First-principles data

When ScCu4Cd in F-43m, cubic ((110) biaxial strain, ε = +1.2%) is calculated with DFT-PBEsol (remark: without LO-TO splitting), the highest optical phonon frequency at Γ is 306 cm-1.
We ran DFT-HSE06 on CoAgTe4 in P2/m, monoclinic and found that its elastic-constant Debye temperature TD is 210.3 K.
When ordered In0.5Ga0.5As0.5P0.5 in P-4m2, tetragonal (uniaxially strained by -0.75% along [001]) is calculated with DFT-HSE06, the calculated minimum direct energy gap is 1.200 eV, the energy difference ΔE with respect to the unstrained lattice is 0.321 meV per atom and the tension-positive uniaxial stress is -0.560 GPa.
When Cu2ZnGeSeSTe2 in Cm is calculated with DFT-r2SCAN, the ρ is 5.572 g/cm³, the average distance from each atom to its closest neighbor is 2.388 Å, the a is 8.049 Å, the unit cell dimension b is 8.187 Å, the c-axis lattice parameter is 6.972 Å and the β (conventional cell) is 125.0 deg.
We ran optPBE-vdW on NbVAu2 in P4/mmm, tetragonal ((110) biaxial strain, ε∥ = +1.5%, ε⊥ = 0) and found that its electronic density of states near the Fermi level (within about 0.2 eV) is 1.238 states/eV per atom and its average Fermi velocity is 3.205 10⁵ m/s.
We ran DFT-r2SCAN on BaAl2ZrO6 in P-3m1, trigonal (at the lattice parameters of PbAl2ZrO6) and found that its average distance from each atom to its closest neighbor is 1.917 Å and its mean bond length between the Ba site and its 6 nearest neighbours is 2.553 Å.
We ran PET-MAD-S 1.6 (machine-learned potential) on La7In in Fm-3m, cubic (uniaxially strained by +1.5% along [110]) (remark: doubtful: this method may have relaxed the cell to another structure than the given one; without LO-TO splitting) and found that its highest optical phonon frequency at Γ is 96 cm-1.
We ran DFT (LDA) on BaMn2Bi2O in P4/mmm, tetragonal and found that its calculated bandgap is 0.0 eV.
We ran DFT-HSE06 on HfRh2Zn in P4/mmm, tetragonal and found that its atomic volume is 15 Å³ per atom.
When VCuGa2 in P4/mmm, tetragonal is calculated with DFT-HSE06, the frequency of the lowest Γ-point optical mode (negative values denote imaginary frequencies) is 150.5 cm-1.
We ran DFT-PBEsol on CoPdZn2N in P4/mmm, tetragonal and found that its elastic stiffness c33 is 434.2 GPa, its elastic stiffness c44 is 48.48 GPa, its Poisson's ratio (Voigt–Reuss–Hill average) is 0.380, its polycrystalline longitudinal sound velocity is 5.057 km/s, its isotropic aggregate VS is 2.223 km/s and its elastic-constant Debye temperature TD is 326.9 K.
We ran DFT-r2SCAN on In3Ga2AlAs6 in Pmm2, orthorhombic and found that its frequency of the lowest Γ-point optical mode (negative values denote imaginary frequencies) is 43.75 cm-1, its orientation-averaged phonon thermal conductivity at 300 K is 15.91 W/(m·K) and its κl,avg (300 K, no isotope scattering) is 15.98 W/(m·K).
We ran DFT-HSE06 on NaLiSeO4 in I-4 and found that its heat of formation is -1.4 eV atom⁻¹.
When Ti3RhZn2 in P4mm, tetragonal is calculated with DFT (LDA), the atomic volume is 14 Å³ per atom.
We ran SCAN+rVV10 on LuAl in Pm-3m, cubic (uniaxially strained by -1.6% along [001]) and found that its atomic volume is 21 Å³ per atom.
We ran DFT-PBEsol on ordered Cs0.5Rb0.5Cd0.5Zn0.5F3 in F-43m, cubic and found that its B0 is 70 GPa.